Computed values

With r²SCAN+D3(BJ), we obtain for Hf3VS4Se4 (P-3m1) a ρ of 6.322 g cm⁻³, a mean nearest-neighbor separation of 2.560 Å, a unit cell dimension a of 3.610 Å, a lattice parameter c of 23.98 Å and a mean V-site bond distance (CN = 6) of 2.540 Å.